Computed values

Within r2SCAN+rVV10 with HSE06 band edges, the Sr2GeSe4(100)/Si(110) interface is found to have a valence band lineup (Sr2GeSe4 measured from Si) of -1.60 eV and a conduction band lineup (Sr2GeSe4 measured from Si) of -0.0786 eV. the PrAlO3(11-20)/InAs(110) interface was studied in r2SCAN+rVV10 with HSE06 band edges (remark: 4f levels left out), where its valence band lineup (PrAlO3 measured from InAs) equals -3.17 eV and its conduction band lineup (PrAlO3 measured from InAs) equals 1.98 eV.